Computed values

wurtzite aluminum nitride [P63mc, #186], phosphorus replacing aluminum (P_Al), charge -1, spin 1/2, about Cs symmetry, nucleus: P with 2 N at 1.77 Å, part of the defect and with the most spin by PBEsol on HSE06 geometries (remark: this charge is never the stable one; the isotropic part lacks core polarization; in a test radical the isotropic part was over 25% off the all-electron value) -> isotropic ³¹P hyperfine coupling a 435 MHz, axial ³¹P hyperfine coupling b (A∥ = a + 2b) 200 MHz
hydroxylated α-Al2O3(0001) (15.3 bridging OH/nm²), surface O atom (bonded to H and 2 Al, and to Ru of the adsorbate; donating 2 H bonds to O; level with the adsorbate-free surface's top heavy atom; one of 2 alike) beside the adsorbed product of the step O-H* + RuCp2 → O-Ru(C5H5)* + CpH, surface coverage 0.73 nm⁻² by r2SCAN+rVV10 (remark: the product may have lower forms) -> bond length O-H 0.98 Å, shortest bond length O-Al 1.85 Å, longest bond length O-Al 1.98 Å, bond length O-Ru (to the adsorbate) 2.22 Å, shortest hydrogen-bond length from H to its acceptor (donated to O) 2.04 Å
gaseous YOF, name: fluorooxoyttrium by ωB97M-V//ωB97X-D3(BJ) -> Y 5s share of the extra electron's orbital in the relaxed anion 61 %, Y 4d share of the extra electron's orbital in the relaxed anion 6 %, share of the extra electron's orbital in the relaxed anion that lies outside the free atoms' occupied shells 30 %, root-mean-square radius of the extra electron's orbital in the relaxed anion 2.7 Å
Mg5Ga2 [Ibam], r2SCAN structure, axes c < a < b by DFT (r2SCAN) -> mean Fermi velocity 8.31 ×10⁵ m/s
oxygen vacancy near the a-HfO2/a-InGaZn4O7 interface, 2.7 Å into the amorphous InGaZn4O7 from interface 1, total charge +1, reaction: H in the O vacancy → the vacancy + H on a nearby anion by DFT (r2SCAN) (remark: one path at one site in one model; the reactants have a lower arrangement; not checked against measurements) -> forward barrier 1.18 eV, reaction energy (final less initial state) 0.25 eV
clean W(110), reaction Mo(CO)6 → Mo(CO)5* + CO* at a full inhibitor layer of acetylacetone (enol) (bound by Hacac → C5H7O2* + ½ H2; 2.7 per nm²), less one molecule per cell,, 1.48 nm² surface unit cell, gas-phase pressure of 10 Pa by transition-state theory on optB88-vdW//r2SCAN+rVV10 (remark: not checked against measurements; with estimated vibrations) -> Arrhenius activation energy of the reaction from the adsorbed state (250 °C) 0.48 eV, log10 of the rate constant of the reaction from the adsorbed state in s⁻¹ (250 °C) 8.5, log10 of the reverse rate constant in s⁻¹ (250 °C) 12.5, log10 of the forward rate per site in s⁻¹, ignoring the reverse reaction (250 °C) 4.2
clean TiN(100) surface, MoO2Cl2 adsorbed on a full inhibitor layer of butanal (bound by butanal → C4H7O* + ½ H2; 5.6 per nm²), less one molecule per cell,, 1.78 nm² surface unit cell by optB88-vdW//r2SCAN+rVV10 (remark: not checked against measurements) -> molecular adsorption energy (negative if bound) -1.86 eV
formation of SiN(CH3)2* and an adsorbed iodine atom from SiIN(CH3)2* on silicon-terminated C49-type TiSi2(021) (Miller indices for a < c < b) by harmonic transition-state theory on RPBE//rev-vdW-DF2 -> log10 of the forward rate constant in s⁻¹ (200 °C) 12.8, log10 of the forward rate constant in s⁻¹ (300 °C) 13.1, log10 of the forward rate constant in s⁻¹ (400 °C) 13.1, log10 of the backward rate constant in s⁻¹ (300 °C, per site at unit coverages) 5.2
perovskite SrHfO3 with 2 Sc for Hf and 1 O vacancy in 8 formula units, lowest arrangement found, stress-free, space group Pm, pseudocubic axes a ≤ b ≤ c by DFT (PBEsol) (remark: the same calculation in PBEsol on the r2SCAN+rVV10 structure missed its lab check) -> optical permittivity along a 4.36, optical permittivity along b 4.39, optical permittivity along c 4.40
amorphous TiO2 with 4.1 OH per nm², reaction MoCl5 → MoCl4* + Cl* at a full inhibitor layer of 3-hexyne (bound by hexyne + H* → C6H11*; 2.7 per nm²), less one molecule per cell,, 1.46 nm² cell by HSE06-D3(BJ)//r2SCAN+rVV10 (remark: not checked against measurements; one patch of a glass that a learned potential made) -> reaction energy (from the separated reactants to the adsorbed products) -1.49 eV
gas-phase dissociative ionization e⁻ + GaMe2(acac) → GaMe(acac) + CH3⁺ + 2 e⁻, acac: acetylacetonato by ωB97M-V//ωB97X-D3(BJ) (remark: not checked against measurements) -> thermochemical threshold energy at 0 K 13.12 eV
amorphous InGaZnO4 of low density (5.53 g/cm³), O atom (bonded to 1 Ga and 2 Zn; 1.88 Å from the defect) at an O vacancy holding two H (charge +2; as one H on metal and a hydroxyl; the missing O was bonded to 4 In; nearest metals In at 2.3 Å, In at 2.3 Å, In at 2.3 Å, In at 2.6 Å and Ga at 3.6 Å) by HSE06 on r2SCAN geometries (remark: such values missed their lab check; a learned potential made the glass; the sign means little, as η is near 1) -> quadrupole coupling C_Q of ¹⁷O -3.07 MHz
m-hafnium oxide, hydrogen at an interstitial site paired with fluorine replacing oxygen (H_i–F_O), charge +1, spin 1/2, on the O site with 3 Hf at a mean 2.08 Å, about C1 symmetry, nucleus: Hf with 7 O at 2.06 to 2.25 Å, 3.2 Å from the atom with the most spin by hybrid DFT (HSE06) (remark: this charge is never the stable one) -> net spin on the atom (in its Voronoi cell) 0.156 electrons, net s spin on the atom (in its PAW sphere) 0.001 electrons, net p spin on the atom (in its PAW sphere) 0.002 electrons, net d spin on the atom (in its PAW sphere) 0.129 electrons
AlN:Mg,Si (12.5 and 12.5 cat%, respectively), layered hexagonal structure with the layers fixed flat, zero external stress, random alloy modelled by one Al36Mg6Si6N48 SQS by HSE06 on r2SCAN+rVV10 geometries (remark: not checked against measurements) -> highest filled level relative to the wurtzite phase's (aligned at the anions) 0.39 eV, lowest empty level relative to the wurtzite phase's (aligned at the anions) 0.32 eV
adlayer of SiCl on the Si-terminated (111) surface of NiSi2, 1.15 nm² surface supercell by RPBE//rev-vdW-DF2 (remark: not checked against measurements) -> mean formation energy per adsorbate (0.9 per nm², against SiH4(g), HCl(g) and H2(g)) -0.44 eV, mean formation energy per adsorbate (3.5 per nm², against SiH4(g), HCl(g) and H2(g)) -0.75 eV, mean formation energy per adsorbate (5.2 per nm², against SiH4(g), HCl(g) and H2(g)) -0.72 eV, mean formation energy per adsorbate (10.4 per nm², against SiH4(g), HCl(g) and H2(g)) -0.18 eV
surface reaction between MoCl5* and AlH2* giving MoCl4* and AlH2Cl* on molybdenum (110) by r2SCAN+rVV10//rev-vdW-DF2 (remark: the same calculation in rev-vdW-DF2 missed its lab check; only an estimate, as no saddle converged) -> activation barrier from the separately adsorbed reactants 0.40 eV
amorphous SiO2 with 4.1×10¹⁴ OH/cm², reaction Ru(tmm)(CO)3 → Ru(tmm)(CO)2* + CO (Ru(tmm)(CO)3 = tricarbonyl(trimethylenemethane)ruthenium) at a full inhibitor layer of CF3COOH (bound by CF3COOH + OH* → C2O2F3* + H2O; 3.4 per nm²), 1.45 nm² surface unit cell, gas-phase pressure of 10 Pa by transition-state theory on optB88-vdW//r2SCAN+rVV10 (remark: not checked against measurements; an unconfirmed saddle; one patch of a glass that a learned potential made; the separated products may be too high; the slab has a lower form; with estimated vibrations) -> log10 of the net rate per site in s⁻¹, ignoring competing reactions (150 °C) -18.4, log10 of the net rate per site in s⁻¹, ignoring competing reactions (250 °C) -15.2, log10 of the net rate per site in s⁻¹, ignoring competing reactions (350 °C) -13.0
hydroxylated m-ZrO2(-111) with 4.5 bridging OH/nm², reaction O-H* + Ru(EtCp)2 → O-Ru(EtCp)* + EtCpH (Ru(EtCp)2 = bis(ethylcyclopentadienyl)ruthenium) at a full inhibitor layer of aniline (bound by aniline + OH* → C6H6N* + H2O; 2.3 per nm²), 1.33 nm² surface unit cell, gas-phase pressure of 10 Pa by transition-state theory on ωB97M-V//r2SCAN+rVV10 (remark: not checked against measurements; from a constrained structure, not a true saddle; with estimated vibrations) -> log10 of the net rate per site in s⁻¹, ignoring competing reactions (150 °C) -15.9, log10 of the net rate per site in s⁻¹, ignoring competing reactions (250 °C) -13.2, log10 of the net rate per site in s⁻¹, ignoring competing reactions (350 °C) -11.4
gas-phase dissociative ionization e⁻ + Mg(NMe2)(OH) → Mg(OH)⁺ + NMe2 + 2 e⁻ by ωB97M-V//ωB97X-D3(BJ) (remark: not checked against measurements) -> thermochemical threshold energy at 0 K 10.23 eV
gaseous NbI4, name: niobium tetraiodide by ωB97M-V//ωB97X-D3(BJ) (remark: not checked against measurements; unsure, as CCSD(T) disagrees) -> vertical ionization energy 7.41 eV, adiabatic ionization energy 7.41 eV
monoclinic (P21/c) HfO2 with Al on 12.5% of the cation sites and compensating vacancies on 3.12% of the O sites, clamped to the polar phase's (111) plane at +2% biaxial strain, in its own lowest orientation, one quasi-random Hf28Al4O62 cell by r2SCAN+rVV10 (remark: not checked against measurements; the monoclinic phase is strongly distorted) -> shortest edge of the pseudocubic cell 5.050 Å, middle edge of the pseudocubic cell 5.136 Å, longest edge of the pseudocubic cell 5.429 Å
heterostructure of monolayer MoS2 on polar monolayer α-In2Se3, √7×√7 on 2×2 cells, rotated by 19°, the polar layer strained to fit, the polar layer's dipole away from MoS2, which lies on its sixfold side by HSE06-D3(BJ) on r2SCAN+rVV10 geometries (remark: not checked against measurements) -> electrostatic potential step (vacuum above minus below) -1.233 V
the product complex of the gas-phase silylation Co(CH2CHCH2)(CO)3 + SiH4 → Co(SiH3)(CO)3 + CH3CHCH2, singlet by ωB97M-V//ωB97X-D3(BJ) (remark: not checked against measurements) -> enthalpy at 298 K relative to the separated reactants -63.5 kJ/mol
the reaction Al(Me-amd)Cl2* → AlCl2* + Me-amd* on Al/Ir-terminated IrAl(110), Me-amd: N,N'-dimethylacetamidinate by harmonic transition-state theory on r2SCAN+rVV10//rev-vdW-DF2 (remark: the same calculation in rev-vdW-DF2 missed its lab check on barriers; a lower minimum than the products' lies just after the saddle) -> log10 of the backward rate constant in s⁻¹ (300 °C, per site at unit coverages) 11.4
clean Ir(111), C atom (bonded to 2 H, C and Al, and to Ir of the surface) of intact adsorbed AlEt3, surface coverage 0.98 nm⁻² by r2SCAN on r2SCAN+rVV10 geometries (remark: partly dissociated, with a bond stretched by over 18%) -> Bader charge of C (ground state) -0.25 e, Bader charge of C (with the core hole, counting its charge) -1.12 e, adsorbate's gain of Bader electrons with the core hole (which overstates the charge transfer) 0.72
gas-phase reaction SiCl4(PMe3) → SiCl4 + PMe3 by CCSD(T)//PBE0-D3(BJ) (remark: not checked against measurements) -> bond dissociation enthalpy at 298 K 8.3 kJ/mol
4H-silicon carbide, carbon divacancy (V_C–V_C), both defects at cubic (k) sites of the C sublattice, net magnetic moment 1 μB when the charge is -1 and 0 μB when it is -2 by DD-r2SCAN (remark: such barriers missed their lab check, and real ones can be far lower) -> classical capture barrier from the configuration-coordinate curves (electron capture at charge -1) 0.01 eV, Marcus capture barrier (electron capture at charge -1) 0.00 eV
F/NH-terminated β-Si3N4(0001) (6.0 F/nm², 6.0 NH/nm²), etch step (*N)2(*NH)SiF + HF(g) → (*N)2SiF2···*NH2 (HF adding across the Si-N back bond (to *NH)), 1.50 nm² supercell by HSE06-D3(BJ)//r2SCAN+rVV10 with a CCSD(T) cluster correction (remark: not checked against measurements) -> adsorption energy before reaction (negative if bound) -0.18 eV, reaction energy (from the separated reactants to the product) 0.34 eV
gas-phase dissociative electron attachment e⁻ + Si(OH)3(OEt) → Si(OH)3 + OEt⁻ by r2SCAN-D4//ωB97X-D3(BJ) (remark: not checked against measurements) -> thermochemical threshold energy at 0 K 3.43 eV
AgCdSb [F-43m, #216], r2SCAN-relaxed structure by LAK (remark: without dispersion, so weakly bound layers or chains may lie too far apart) -> ballistic conductance per area (across the (001) plane) 0.367 ×10¹⁵ S/m², ballistic conductance per area (across the (110) plane) 0.377 ×10¹⁵ S/m², ballistic conductance per area (across the (111) plane) 0.386 ×10¹⁵ S/m²
polar orthorhombic (Pca21) HfO2 with Sc on 12.5% of the cation sites and Nb on 12.5% of the cation sites, zero stress, single Hf24Sc4Nb4O64 SQS, single domain, axis 1 ∥ long axis, axis 3 ∥ P (fluorite reference) by r2SCAN+rVV10 (remark: not checked against measurements) -> elastic constant C11 377 GPa, elastic constant C22 400 GPa, elastic constant C33 392 GPa, elastic constant C23 127 GPa, elastic constant C13 105 GPa, elastic constant C12 141 GPa
the gas-phase dissociation nPrOH⁺ → CH3CH2CH2O⁺ (rearranged) + H, parent molecule: 1-propanol by ωB97M-V//ωB97X-D3(BJ) (remark: not checked against measurements) -> dissociation energy at 0 K 0.68 eV